Simulation summary

WMo2Ta (P4/mmm), on the lattice of WMo2Cr by r2SCAN -> average nearest-neighbor distance 2.670 angstrom, average Ta-site bond length (8 nearest neighbors) 2.690 angstrom
Ca2CdTe3 (P-3m1), in the Ca2MgTe3 lattice by r2SCAN -> average nearest-neighbor distance 3.098 angstrom, average Cd-site bond length (6 nearest neighbors) 3.049 angstrom
CrCuSe4 (P2/m), on the lattice of CrAuSe4 by r2SCAN -> average nearest-neighbor distance 2.432 angstrom, average Cu-site bond length (4 nearest neighbors) 2.399 angstrom
Ti2MoZr6N3 (C2/m), -3% [010] uniaxial strain, lateral dimensions fixed by r2SCAN -> average nearest-neighbor distance 2.116 angstrom, shortest Mo–neighbor distance in the first coordination shell 2.062 angstrom, first-shell Mo bond distance (max.) 2.062 angstrom
CaIrCu (Imma), in the CaIrPd lattice by r2SCAN -> average nearest-neighbor distance 2.771 angstrom, average Cu-site bond length (12 nearest neighbors) 2.920 angstrom
NbNiGe (P63mc), in the ZrNiGe lattice by r2SCAN -> average nearest-neighbor distance 2.492 angstrom, average Nb-site bond length (14 nearest neighbors) 2.964 angstrom
tungsten(IV) sulfide (P63/mmc), in the WSe2 lattice by r²SCAN+rVV10 -> average nearest-neighbor distance 2.440 angstrom, average S-site bond length (3 nearest neighbors) 2.440 angstrom
SrMg4Sc (F-43m), +2.4% [110] uniaxial strain, lateral dimensions fixed by r2SCAN -> average nearest-neighbor distance 3.222 angstrom, shortest Sc–neighbor distance in the first coordination shell 3.556 angstrom, first-shell Sc bond distance (max.) 3.798 angstrom